Simulation summary

r2SCAN run on Mn at the (10-12)[1-210] symmetric tilt grain boundary in hcp Ru, one solute atom per 0.69 nm² (remark: not checked against measurements) finished: free-surface segregation energy from a substitutional site in bulk Ru (negative if bound) (solute left where the cleavage finds it) = -0.59 eV